Computed values

wurtzite GaN (P63mc), Cd on Ga's site next to Fe on Ga's site, charge 0, spin 2, about C1 symmetry, nucleus: Ga with 4 N at 1.93 to 1.97 Å, 3.19 Å from the atom with the most spin by DD-PBE0 on HSE06 geometries => quadrupole coupling eQVzz/h of ⁶⁹Ga 10.9 MHz, net spin on the atom (in its Voronoi cell) 0.011 electrons
monoclinic gallium oxide, (O_i + Ge_Ga) complex, charge 0, spin 1/2, on the Ga site with 4 O at a mean 1.84 Å, about C1 symmetry, nucleus: Ga with 5 O at 1.86 to 1.99 Å, 1.99 Å from the atom with the most spin by DD-PBE0 on HSE06 geometries (remark: this charge is never the stable one) => quadrupole coupling eQVzz/h of ⁶⁹Ga 30.7 MHz, net spin on the atom (in its Voronoi cell) -0.001 electrons